Compound, Space group, Theory, Remark, Result, expt.
"MgF2(101) on Te2O5(10-1), fit 3", -, r2SCAN+rVV10 with HSE06 band edges, -, band offset VBM(MgF2) − VBM(Te2O5) -2.44 eV; band offset CBM(MgF2) − CBM(Te2O5) 3.86 eV, -
WC on BeTe(001), -, r2SCAN with HSE06 band edges, this method failed a lab check: a barrier's change between two contacts on one III–V crystal; this method failed a lab check: a barrier's change between two nitrides or other such compounds on Si or Ge, n-type Schottky barrier height 2.19 eV; p-type Schottky barrier height 0.217 eV, -
PrIr4Ga, Pmma, r²SCAN, -, average volume per atom 18 Å³/atom, -
GaN/AlN on Al0.375Ga0.625N(0001), -, HSE06 + SOC, this method failed a lab check: barrier for holes, band offset VBM(GaN) − VBM(AlN) 0.637 eV, "the interface of AlN with GaN (wurtzite): valence band offset = 0.6 eV (in size, nanostructure, nonpolar side facets of nanorod heterostructure, polarisation-free, cross-sectional scanning photoelectron microscopy)"
P63/mmc Co(10-11) on P3121 BeF2(10-10), -, r2SCAN+rVV10, this method failed a lab check: work of separation, work of separation W_sep 0.674 J m⁻², -
Cu(111)/CeO2(111) interface, -, r2SCAN+rVV10, -, shortest interatomic distance across the interface 1.98 Å; dipole-induced potential shift at the interface 0.439 eV, -
a-ZrO2/Au interface, -, r2SCAN with HSE06 band edges, a learned potential made the glass; doubtful, p-type Schottky barrier height 3.01 eV, -
P213 PtAl(110) on F-43m AlSb(110), -, r2SCAN+rVV10, this method failed a lab check: work of separation, work of separation W_sep 1.87 J m⁻², -